Crystal, Space group, Functional, Remark, Formation energy [eV atom⁻¹]
InScB2P4, I-42m, BEEF-vdW, -, -0.18
GaGeIO6, P312, DFT-PBEsol, -, -0.95
YBi3O4Se2, Amm2, DFT-PBEsol, -, -1.55
TiNbPd2, P4/mmm, optB88-vdW, -, -0.42
Co6Zn3SiGe2, Cmmm, MS2, doubtful: it includes the strain energy of another functional's geometry, -0.20
Y2Zr2Ag, I4/mmm, DFT-PBEsol, -, -0.07
Nb6WZn, I4/mmm, hybrid DFT (HSE06), -, 0.05
MgBeSe2, Cm, mBEEF, doubtful: it includes the strain energy of another functional's geometry, -1.10
TaNbCr4C4N2, Imm2, rMS-RPBEl, -, -0.14
BaLaCu2Ge2, P4mm, PET-OMAD-S (machine-learned potential), -, -0.49
Ce2N2Te, P-3m1, DFT-PBEsol, -, -1.53
Cd3Zn2Se2Te3, R3m, PET-OMAD-S (machine-learned potential), -, -0.43
In4BSb5, R3m, DFT (r2SCAN), -, 0.05
Li6PO5I, F-43m, DFT (LDA), -, -2.33
SrCaRh4Sn4, Cmmm, DFT (r2SCAN), -, -0.65
CoNiCuSn2, P3m1, DFT (LDA), -, -0.05